crystal; space group; case; method; remark; result
dissociation of adsorbed Si3H8 into adsorbed SiH3SiH2SiH2 and adsorbed H on the Si-terminated (011) surface of PtSi (b < a < c setting) precovered with 15.8 Si per nm²; -; 1.58 nm² cell; r2SCAN+rVV10//rev-vdW-DF2; "the same calculation in rev-vdW-DF2 missed its lab check on clean surfaces' barriers; the surface itself rearranges; the layer rearranges into a lower form than its reference; an adsorbed state may be short-lived; the search may have missed a lower arrangement of the layer"; reverse activation barrier from the separately adsorbed products 2.04 eV
(111) face of germanium capped with hydrogen atoms; -; reaction CH3(g) + H* → CH4(g) (abstraction by a radical) at a surface Ge atom, 1.25 nm² cell; HSE06-D3(BJ)//r2SCAN+rVV10 with a CCSD(T) cluster correction; "r2SCAN+rVV10 missed its lab check on barriers; its electronic state is in doubt; no saddle was found"; overall barrier (largest rise from any state to a later one, desorption included) 0.11 eV
one V atom on suspended single-layer 1H-MoSe2 with one O substituting for Se on the upper side; -; -; RPBE on r2SCAN+rVV10 geometries; "not checked against measurements; a trap on the path costs more to leave; assumes that the spin changes freely"; "barrier to pass through the sheet from where it lands (from above) 1.60 eV; barrier to pass through the sheet from where it lands (from below) 1.34 eV"
cubic SiC; F-43m; in shear on (110) along [001], other stresses relaxed; DFT-r2SCAN; -; "strain energy (at 21% shear strain) 364.8 meV/atom; strain energy (at 24.5% shear strain) 488.4 meV/atom; strain energy (at 25.7% shear strain) 528.6 meV/atom; strain energy (at 26.2% shear strain) 548.4 meV/atom; strain energy (at 27.1% shear strain) 578.9 meV/atom; strain energy (at 28% shear strain) 602.6 meV/atom"
monoclinic ZrO2; -; Al_Zr–N_O pair, charge -1, spin 1/2, on the O site with 3 Zr at a mean 2.09 Å, about C1 symmetry, nucleus: Zr with 6 O at 2.05 to 2.31 Å and 1 N at 2.22 Å, 2.22 Å from the atom with the most spin; r2SCAN on HSE06 geometries; this charge is never the stable one; "quadrupole coupling eQVzz/h of ⁹¹Zr -24.2 MHz; net spin on the atom (in its Voronoi cell) -0.009 electrons"
cubic AlAs; F-43m; in shear on (110) along [1-10], other stresses relaxed; RPBE; "the same calculation in r2SCAN missed its lab check; another distortion may set in much earlier"; ideal shear strength (first peak of the true stress) 6.59 GPa
non-crystalline In-Zn oxide of metal composition In:Zn = 2:1; -; "O atom (bonded to 2 In and 2 Zn; 2.83 Å from the defect) at an O vacancy holding two H (charge 0; as two H on metals; the missing O was bonded to 4 In; nearest metals In at 2.1 Å, In at 2.3 Å, In at 2.4 Å, In at 2.8 Å and Zn at 3.7 Å)"; DFT-r2SCAN; "such values missed their lab check; a learned potential made the glass"; "quadrupole coupling C_Q of ¹⁷O 4.10 MHz; field-gradient asymmetry η 0.32"
theta-Al2O3; -; Hf_Al–H_i pair, charge -1, spin 1/2, on the Al site with 6 O at a mean 1.93 Å, about Cs symmetry, nucleus: Hf with 1 H at 1.96 Å and 6 O at 2.03 to 2.30 Å, part of the defect and with the most spin; DD-PBE0 on HSE06 geometries; "hardly checked against measurements for such a metal; the orbital term is left out, and may be large; the isotropic part lacks core polarization"; "isotropic ¹⁷⁷Hf hyperfine coupling a 90.3 MHz; axial ¹⁷⁷Hf hyperfine coupling b (A∥ = a + 2b) -12.7 MHz"
Al(N(CH3)2)(iPr-amd) adsorbed on Al/Cu-terminated θ-CuAl2(101); -; iPr-amd: N,N'-diisopropylacetamidinate; rev-vdW-DF2; -; "net Bader charge on the adsorbate 0.36 e; work function change on adsorption (one adsorbate per 1.88 nm²) -1.13 eV; highest harmonic wavenumber of the adsorbate 3073 cm-1"
aqueous reaction ZrF3-OSi(OH)3 + HF (Zr–O cleavage, Zr silicate cluster model); -; 3 further explicit waters, etchant at 1 mol/L, a path on which the metal first binds the new group; B3LYP-D4/C-PCM; "this method missed its lab check; the metal has fewer neighbors than in many solids, so may react far more easily than its film; the metal may hold too few waters; ωB97M-V's barriers on metals are below measured ones; forms with a further bridge, which can be much lower, were left out"; Gibbs energy rise at 25 °C (between the two points that set ωB97M-V's barrier) 34.6 kJ/mol
cubic Ir; Fm-3m; (111) cleavage through a layer of substitutional Cr on Ir sites, 3.91 Cr per nm² or 1 per 4 primitive cells of the plane, neutral cell, cut between atomic planes 2.22 Å apart; RPBE on rescaled r2SCAN geometries; the same calculation in r2SCAN missed its lab check; "change in the relaxed work of separation per Cr atom (its segregation energy from the crystal to the new surface, negative if it embrittles) 0.42 eV; relative change in the relaxed work of separation (from the pure crystal's) 6.1 %"
rutile SnO2; -; C_O, net spin 0 μB at charge 0 and 1 μB at charge -1; DD-r2SCAN; "one charge is never the lowest (negative U); a lower electronic state was found"; "transition level above valence band (0/-1) 2.58 eV; transition level below conduction band (0/-1) 1.41 eV"